DFT results

Formula & Space group & Method & Result \\
\hline
Cu$_2$NiP & R3m & r2SCAN meta-GGA & nearest-neighbour bond length d(Ni–P) 2.20 angstrom; nearest-neighbour bond length d(Cu–P) 2.38 angstrom \\
NiSrGe$_3$ & I4mm & r2SCAN meta-GGA & nearest-neighbour bond length d(Ni–Ge) 2.37 angstrom; nearest-neighbour bond length d(Sr–Ge) 3.20 angstrom \\
BiPd$_2$Sc$_2$Sb & Pm & r2SCAN meta-GGA & nearest-neighbour bond length d(Sc–Pd) 2.70 angstrom; nearest-neighbour bond length d(Pd–Sb) 2.72 angstrom; nearest-neighbour bond length d(Pd–Bi) 2.78 angstrom \\
NpGaLiCl$_6$ & P4$_2$nm & r2SCAN+U & nearest-neighbour bond length d(Li–Cl) 2.57 angstrom; nearest-neighbour bond length d(Np–Cl) 2.62 angstrom; nearest-neighbour bond length d(Ga–Cl) 2.89 angstrom \\
Ga$_3$Ru$_2$NiSc$_3$ & P$\bar{6}$2m & r2SCAN meta-GGA & nearest-neighbour bond length d(Ni–Ga) 2.49 angstrom; nearest-neighbour bond length d(Ru–Ga) 2.65 angstrom; nearest-neighbour bond length d(Sc–Ru) 2.74 angstrom \\
LaYIrPd & F-43m & r2SCAN meta-GGA & nearest-neighbour bond length d(La–Ir) 3.07 angstrom; nearest-neighbour bond length d(Y–Ir) 3.07 angstrom; nearest-neighbour bond length d(Y–Pd) 3.07 angstrom \\
InTlS$_2$-III & - & r2SCAN meta-GGA & nearest-neighbour bond length d(In–S) 2.65 angstrom; nearest-neighbour bond length d(Tl–S) 3.21 angstrom \\
PdBaTe & I4$_1$md & r2SCAN+rVV10 & nearest-neighbour bond length d(Pd–Te) 2.69 angstrom; nearest-neighbour bond length d(Ba–Pd) 3.53 angstrom \\
SnCuF$_6$ & C2/c & r2SCAN meta-GGA & nearest-neighbour bond length d(Cu–F) 1.92 angstrom; nearest-neighbour bond length d(Sn–F) 1.94 angstrom \\
Mo$_5$Hf & Cmmm & r2SCAN meta-GGA & Mo–Mo nearest-neighbor distance 2.68 angstrom; nearest-neighbour bond length d(Hf–Mo) 2.78 angstrom \\
Ni$_3$Ge$_2$ & Cmcm & r2SCAN meta-GGA & nearest-neighbour bond length d(Ni–Ge) 2.35 angstrom \\
C20H14Cl6Hg3N4 & P-1 & r2SCAN+rVV10 & nearest-neighbour bond length d(C–H) 1.08 angstrom; nearest-neighbour bond length d(C–N) 1.29 angstrom; C–C nearest-neighbor distance 1.37 angstrom; nearest-neighbour bond length d(Hg–Cl) 2.38 angstrom \\